compound; system; functional; remark; result
Ru(0001), with a quarter layer of O in hcp hollows (2×2); "reaction Ru(EtCp)2 → C14H17Ru* + H* (by C-H scission, with the H going to the surface's O; Ru(EtCp)2 = bis(ethylcyclopentadienyl)ruthenium) at a full inhibitor layer of aniline (bound by aniline → C6H6N* + ½ H2; 4.0 per nm²), 1.76 nm² cell"; r2SCAN+rVV10; the inhibitors move aside, over an unknown barrier; "reacting H-O distance at the transition state 1.22 Å; reacting C-H distance at the transition state 1.43 Å; reacting C-Ru distance at the transition state 2.51 Å"
Si(110):H with one Si–H bond per top-layer atom; reaction Si-H* + RuCp2 → Si-Ru(C5H5)* + CpH (RuCp2 = bis(cyclopentadienyl)ruthenium), 1.25 nm² cell; optB88-vdW//r2SCAN+rVV10; "not checked against measurements; the gaseous product is hardly bound there"; reaction energy (from the separated reactants to the adsorbed products) 1.42 eV
amorphous HfO2 with 6.7 OH per nm²; "reaction O-H* + Hf(NMe2)4 → O-Hf(NMe2)3* + HNMe2 (Hf(NMe2)4 = tetrakis(dimethylamido)hafnium) at a full inhibitor layer of 1,2-ethanedithiol (bound by ethanedithiol + OH* → C2H5S2* + H2O; 3.3 per nm²), 1.19 nm² cell, gas at 10 Pa"; transition-state theory on r2SCAN+rVV10; "not checked against measurements; from a constrained structure, not a true saddle; one patch of a glass that a learned potential made; with estimated vibrations"; "log10 of the prefactor of the reaction from the adsorbed state in s⁻¹ (250 °C) 11.3; log10 of the rate constant of the reaction from the adsorbed state in s⁻¹ (250 °C) -4.4"
bare TiN(100) slab; "reaction [C6H13S]* + Mo(CO)6 → [C6H13S]Mo(CO)5* + CO at a full inhibitor layer of hexanethiol (bound by HexSH → C6H13S* + ½ H2; 5.6 per nm²), less one molecule per cell,, 1.78 nm² cell, gas at 10 Pa"; transition-state theory on r2SCAN+rVV10; "not checked against measurements; a higher saddle may lie on the way; from a constrained structure, not a true saddle; with estimated vibrations"; "Arrhenius activation energy of the reaction from the adsorbed state (250 °C) 2.76 eV; log10 of the prefactor of the reaction from the adsorbed state in s⁻¹ (250 °C) 10.6; log10 of the rate constant of the reaction from the adsorbed state in s⁻¹ (250 °C) -16.0; log10 of the reaction probability per collision (250 °C) -28.2"
pristine cubic TaN(100), distorted; "HfCl4 adsorbed on a full inhibitor layer of 3-hexyne (bound by hexyne → C6H9* + ½ H2; 3.2 per nm²), less one molecule per cell,, 1.54 nm² cell"; optB88-vdW//r2SCAN+rVV10; "not checked against measurements; includes a rearrangement of the surface; it binds more strongly between the inhibitors; its electronic state is in doubt; the ideal slab's distortion is peculiar to this cell"; molecular adsorption energy (negative if bound) -1.15 eV
OH-covered wurtzite CoO(0001) (5.7 bridging OH/nm²) as a model for the native oxide on Co; "reaction Mo(cht)(CO)3 → C10H7MoO3* + H* (by C-H scission, and then H2O leaves to the gas, taking the surface's OH with it; Mo(cht)(CO)3 = tricarbonyl(cycloheptatriene)molybdenum), 1.40 nm² cell, gas at 10 Pa"; transition-state theory on HSE06-D3(BJ)//r2SCAN+rVV10; "r2SCAN+rVV10 missed its lab check on sticking probabilities; a lower path may exist; an upper limit; includes a rearrangement of the surface; the adsorbed molecule has a nearly broken bond"; "log10 of the net rate per site in s⁻¹, ignoring competing reactions (150 °C) -5.2; log10 of the net rate per site in s⁻¹, ignoring competing reactions (250 °C) -3.9; log10 of the net rate per site in s⁻¹, ignoring competing reactions (350 °C) -3.5; log10 of the net rate per site in s⁻¹, ignoring competing reactions (450 °C) -3.1"
bare tetragonal W2N(001), of the β-Mo2N type; "bis(ethylcyclopentadienyl)ruthenium adsorbed on a full inhibitor layer of (dimethylamino)trimethylsilane (bound by SiMe3(NMe2) → SiC5H14N* + ½ H2; 2.0 per nm²), 1.46 nm² cell"; transition-state theory on rev-vdW-DF2//r2SCAN+rVV10; "not checked against measurements; its electronic state is in doubt; the slab has a lower form; with estimated vibrations"; "Arrhenius activation energy of molecular desorption (250 °C) 0.80 eV; log10 of the rate constant of molecular desorption in s⁻¹ (150 °C) 8.7; log10 of the rate constant of molecular desorption in s⁻¹ (250 °C) 10.5; log10 of the rate constant of molecular desorption in s⁻¹ (350 °C) 11.8"
clean W(110); "reaction [C4H9S]* + Mo(NtBu)2(NMe2)2 → NMe2* + [C4H9S]Mo(NtBu)2(NMe2) (Mo(NtBu)2(NMe2)2 = bis(tert-butylimido)bis(dimethylamido)molybdenum) at a full inhibitor layer of butanethiol (bound by BuSH → C4H9S* + ½ H2; 6.1 per nm²), 1.48 nm² cell"; optB88-vdW//r2SCAN+rVV10; "not checked against measurements; an inhibitor lifts off the surface, over an unknown barrier; from a constrained structure, not a true saddle"; "transition-state energy (relative to the separated reactants) 7.71 eV; activation barrier (from the adsorbed state) 8.53 eV"
clean Cu(111) vs. amorphous SiO2 with 4.1 OH/nm²; initial uptake of dicarbonyl(cyclopentadienyl)cobalt with no inhibitor, precursor at 10 Pa; transition-state theory on rev-vdW-DF2//r2SCAN+rVV10 (no better than guessing on published processes); "this method missed its lab check on sticking probabilities; first steps on ideal surfaces, not a film's selectivity; one patch of a glass that a learned potential made; the limits are for a further step that takes 1 s or no time; the slab has a lower form; this approach missed its lab check on selectivity; uptake on Cu(111) may be too high; uptake on SiO2 may be too low"; "lower limit of log10 of the uptake rate on Cu(111) over that on SiO2 (150 °C) 13.2; lower limit of log10 of the uptake rate on Cu(111) over that on SiO2 (250 °C) 8.3; lower limit of log10 of the uptake rate on Cu(111) over that on SiO2 (350 °C) 7.0; upper limit of log10 of the uptake rate on Cu(111) over that on SiO2 (150 °C) 18.4; upper limit of log10 of the uptake rate on Cu(111) over that on SiO2 (250 °C) 15.7; upper limit of log10 of the uptake rate on Cu(111) over that on SiO2 (350 °C) 13.5"
clean Cu(111); Mo(C6H6)2 adsorbed, 0.88 nm² cell; r2SCAN+rVV10; a structure isn't fully relaxed; molecular adsorption energy (negative if bound) -1.08 eV
methylated amorphous SiO2 with 2.8 Si-CH3/nm² and 1.4 OH/nm² (model of SiOCH); "reaction Ru(tmm)(CO)3 → Ru(tmm)(CO)2* + CO (Ru(tmm)(CO)3 = tricarbonyl(trimethylenemethane)ruthenium) at a full inhibitor layer of (3-aminopropyl)triethoxysilane (bound by APTES + H* → SiC7H18NO2* + C2H6O; 0.7 per nm²), 1.45 nm² cell, gas at 10 Pa"; transition-state theory on HSE06-D3(BJ)//r2SCAN+rVV10; "not checked against measurements; one patch of a glass that a learned potential made; the slab may have a lower form; with estimated vibrations"; log10 of the rate constant of the reaction from the adsorbed state in s⁻¹ (250 °C) -5.5
disordered RuO2 layer on Ru(0001), with 3.8 OH per nm² (a model of ruthenium's native oxide); "H2O adsorbed on a full inhibitor layer of acetic acid (bound by AcOH + OH* → C2H3O2* + H2O; 3.8 per nm²), 1.57 nm² cell"; rev-vdW-DF2//r2SCAN+rVV10; "r2SCAN+rVV10 missed its lab check on layers' densities and losses; its electronic state is in doubt; one patch of a glass that a learned potential made"; molecular adsorption energy (negative if bound) -1.12 eV